We ran CHGNet 0.3.0 (machine-learned potential) on orthorhombic W3O8 (space group Cmmm, no. 65) (-1.5% equibiaxial strain in (001)) and found that its volume is 11.8 Å³ per atom.